First-principles data

At the GFN1-xTB (tight binding) level, tetragonal InGaN₂ in P4̄m2 ((001) in-plane biaxial strain of -1%) (remark: without LO-TO splitting) shows a top optical phonon of 444 cm-1.